First-principles data

With transition-state theory on ωB97M-V//r2SCAN+rVV10, we obtain for the reaction OMe* + MoOCl4 → MoOCl4(OMe)* (bound by one of its O in the place of that OMe) on α-cristobalite SiO$_2$(101) surface with 4.9 OCH$_3$ groups per nm² (1.63 nm² cell, gas at 10 Pa) (remark: r2SCAN+rVV10 missed its lab check on sticking probabilities; an unconfirmed saddle; with estimated vibrations) a Arrhenius activation energy of the reaction from the adsorbed state (250 °C) of 1.49 eV, a log10 of the rate constant of the reaction from the adsorbed state in s⁻¹ (250 °C) of -2.5, a log10 of the reverse rate constant in s⁻¹ (250 °C) of 4.4 and a log10 of the forward rate per site in s⁻¹, ignoring the reverse reaction (250 °C) of -9.0.
Calculations on the reaction [C2H5O]* + MoF6 → F* + [C2H5O]MoF5 at a full inhibitor layer of ethanol (bound by EtOH → C2H5O* + ½ H2; 6.7 per nm²) on clean W(110) (1.48 nm² cell, gas at 10 Pa) with transition-state theory on r2SCAN+rVV10 (remark: not checked against measurements; from a constrained structure, not a true saddle; the adsorbed precursor is ionized, so this holds only at about one per cell; the top may be a constrained point on the way into the layer; with estimated vibrations) yield a log10 of the prefactor of the reaction from the adsorbed state in s⁻¹ (400 °C) of 12.2 and a log10 of the rate constant of the reaction from the adsorbed state in s⁻¹ (400 °C) of 2.8.
Calculations on the reaction [C4H9S]* + MoCl5 → Cl* + [C4H9S]MoCl4 at a full inhibitor layer of butanethiol (bound by BuSH → C4H9S* + ½ H2; 5.6 per nm²), less one molecule per cell, on clean Cu(110) (1.08 nm² cell, gas at 10 Pa) with transition-state theory on optB88-vdW//r2SCAN+rVV10 (remark: not checked against measurements; from a constrained structure, not a true saddle; the adsorbed precursor is ionized, so this holds only at about one per cell; the top may be a constrained point on the way into the layer; with estimated vibrations) yield a log10 of the rate constant of the reaction from the adsorbed state in s⁻¹ (400 °C) of 8.5.
With optB88-vdW//r2SCAN+rVV10, we obtain for the reaction [C6H6N]* + Si(OH)(OtBu)3 → OH* + [C6H6N]Si(OtBu)3* (Si(OH)(OtBu)3 = tris(tert-butoxy)(hydroxy)silane) at a full inhibitor layer of aniline (bound by aniline → C6H6N* + ½ H2; 1.9 per nm²) on bare Ru(0001) (1.57 nm² cell) (remark: not checked against measurements) a reaction energy (from the separated reactants to the adsorbed products) of -0.81 eV.
With rev-vdW-DF2//r2SCAN+rVV10, we obtain for (cyclopentadienyl)indium adsorbed on a full inhibitor layer of aniline (bound by aniline → C6H6N* + ½ H2; 2.6 per nm²), less one molecule per cell, on clean Mo(110) (1.54 nm² cell) (remark: not checked against measurements) a molecular adsorption energy (negative if bound) of -1.68 eV.
Calculations on RuO4 adsorbed on a full inhibitor layer of hexafluoroacetylacetone (enol) (bound by Hhfac → C5HO2F6* + ½ H2; 2.8 per nm²), less one molecule per cell, on clean TiN (100) facet (1.78 nm² cell) with transition-state theory on rev-vdW-DF2//r2SCAN+rVV10 (remark: not checked against measurements; its electronic state is in doubt; with estimated vibrations) yield a Arrhenius activation energy of molecular desorption (250 °C) of 6.18 eV, a log10 of the rate constant of molecular desorption in s⁻¹ (150 °C) of -55.8, a log10 of the rate constant of molecular desorption in s⁻¹ (250 °C) of -41.7 and a log10 of the rate constant of molecular desorption in s⁻¹ (350 °C) of -32.2.
Calculations on bis(cyclopentadienyl)ruthenium adsorbed on F-terminated amorphous HfO$_2$ (6.7 F nm⁻²) (1.19 nm² cell) with transition-state theory on HSE06-D3(BJ)//r2SCAN+rVV10 (remark: not checked against measurements; one patch of a glass that a learned potential made; the slab has a lower form) yield a Arrhenius activation energy of molecular desorption (250 °C) of 1.18 eV, a log10 of the rate constant of molecular desorption in s⁻¹ (150 °C) of 2.7, a log10 of the rate constant of molecular desorption in s⁻¹ (250 °C) of 5.4, a log10 of the rate constant of molecular desorption in s⁻¹ (350 °C) of 7.2 and a log10 of the rate constant of molecular desorption in s⁻¹ (450 °C) of 8.5.
Calculations on H2 adsorbed on amorphous Ta2O5 with 4.7 OH per nm², carrying the product of O-H* + Ru(acac)2(CO)2 → O-Ru(acac)(CO)2* + Hacac (1.27 nm² cell) with ωB97M-V//r2SCAN+rVV10 (remark: not checked against measurements; one patch of a glass that a learned potential made; the precursor's own reaction is doubtful; the reference surface relaxed to a lower form; the slab has a lower form) yield a molecular adsorption energy (negative if bound) of -0.10 eV.
With transition-state theory on rev-vdW-DF2//r2SCAN+rVV10, we obtain for the reaction Ru(acac)3 → RuC15H21O6* (in which its C bonds to the surface's O; Ru(acac)3 = tris(acetylacetonato)ruthenium) on hydroxylated monoclinic ZrO$_2$(-111) with 4.5 bridging OH nm⁻² (1.33 nm² cell, gas at 10 Pa) (remark: this method missed its lab check on sticking probabilities; a lower, reacted state exists; crowded by its periodic images; the product can fall back, so it assumes a further step that takes 1 s) a log10 of the net rate per site in s⁻¹, ignoring competing reactions (150 °C) of -6.1, a log10 of the net rate per site in s⁻¹, ignoring competing reactions (250 °C) of -8.5, a log10 of the net rate per site in s⁻¹, ignoring competing reactions (350 °C) of -10.0 and a log10 of the net rate per site in s⁻¹, ignoring competing reactions (450 °C) of -11.2.
Calculations on the reaction BuSH → SBu* + H* (by S-H scission, with the H going to the surface's N; BuSH = butanethiol) on bare cubic TaN(100), distorted (1.54 nm² cell, gas at 10 Pa) with transition-state theory on r2SCAN+rVV10 (remark: this method missed its lab check on sticking probabilities; a structure isn't fully relaxed; the ideal slab's distortion is peculiar to this cell; with estimated vibrations) yield a log10 of the prefactor of the reaction from the adsorbed state in s⁻¹ (250 °C) of 12.6 and a log10 of the rate constant of the reaction from the adsorbed state in s⁻¹ (250 °C) of 10.3.